hexagonal Ga4AlSr in P6/mmm, #191; PET-OMAD-S (machine-learned potential); softest optical mode frequency at q = 0 (negative if unstable): 62.72 cm-1
tetragonal ordered Zr0.5Ti1.5Ta in P4/mmm, #123; revTPSS; volume: 18 Å3/atom
hexagonal Mn2Ge in P6_3/mmc, #194, +1.5% [0001]/[11-20] shear strain; DFT (LDA); DOS within ~0.2 eV of EF: 1.114 states/eV per atom; spin polarization around the Fermi energy: -24.16 %; max. atomic spin moment ms: 2.391 μB
orthorhombic HgCd2ZnSe4 in Pmm2, #25; rMS-RPBEl; CBM effective mass: 0.05 m0
Pt2Pd2Co3Ni in C2/m; DFT-r2SCAN; magnetic moment: 1.1 μ_B/atom
monoclinic AlSiTe3 in C2/m, #12; rVV10; softest optical mode frequency at q = 0 (negative if unstable): 60.23 cm-1
Ta2TiSiC4 in P3m1; LAK; computed energy band gap: 0.0 eV
CdZnTe2 in Pmm2, +2% biaxial strain in the (001) plane, other dimensions held; DFT-r2SCAN (remark: without LO-TO splitting); ω_max(Γ): 178 cm-1
tetragonal In3Ge in I4/mmm, #139, using the In3Sn cell parameters; optB88-vdW (remark: doubtful); DOS within ~0.2 eV of EF: 0.526 states/eV per atom
rhombohedral Tl2SrSb2 in R-3m, #166; PET-OMat-S (machine-learned potential); Voigt–Reuss–Hill shear modulus: 14.41 GPa; Young's modulus E in the Hill approximation: 36.84 GPa; C11: 53.35 GPa; C12: 15.57 GPa; C13: 17.40 GPa; C33: 42.45 GPa
tetragonal AlGaLi2Se4 in I-42m, #121; DFT-PBEsol (remark: without LO-TO splitting); ω_max(Γ): 398 cm-1
La2Ag3Ga in Cm; DFT (LDA); DOS within ~0.2 eV of EF: 0.744 states/eV per atom
Mg2GeO4 in Imma, +2% uniaxial strain along [001], other dimensions held; DFT-HSE06; ⟨dNN⟩: 1.867 Å; distance from magnesium to the closest atom in its first coordination shell: 2.043 Å; largest Mg–ligand distance in the first coordination shell: 2.166 Å
trigonal TlAgGeCl6 in P312, #149; DFT-HSE06; volume: 30 Å3/atom
triclinic Al4ScSb3P2 in P1, #1; DFT-PBEsol (remark: doubtful); ε(0): 14
hexagonal NiTiGe in P-62m, #189; PET-OMat-S (machine-learned potential); bulk modulus B: 153 GPa
NaLiAg2HfS4 in P-42m, +1% biaxial strain in the (001) plane; rev-vdW-DF2; volume: 25 Å3/atom
OsB in Immm; DFT (LDA); DOS within ~0.2 eV of EF: 0.235 states/eV per atom; average Fermi velocity: 7.650 10⁵ m/s
tetragonal WNa2O4 in I-42m, #121; HSE12; computed minimum vertical band gap: 6.918 eV
monoclinic Ag2P2O7 in C2/m, #12, +1.12% [001]/[010] shear strain; rVV10 (remark: doubtful: the gap is so narrow that the bands may be crossed or inverted); computed energy band gap: 0.0 eV
tetragonal TlRu2Sc3 in P4/mmm, #123, using the Sc3Ru2Al cell parameters; DFT-HSE06 (remark: without LO-TO splitting); ω_max(Γ): 351 cm-1
rhombohedral AlRuBi2O6 in R-3, #148; DFT-r2SCAN; DOS within ~0.4 eV of EF: 0.309 states/eV per atom; spin polarization around the Fermi energy: -91.52 %; ω_max(Γ) of the simulation cell: 693.6 cm-1; max. atomic spin moment ms: 0.658 μB
orthorhombic SnTaV2 in Cmcm, #63; DFT-PBEsol; softest optical mode frequency at q = 0 (negative if unstable): 88.91 cm-1
hexagonal SnAuLa in P6_3mc, #186, (0001) in-plane biaxial strain of +2%; DFT-PBEsol; computed energy band gap: 0.0 eV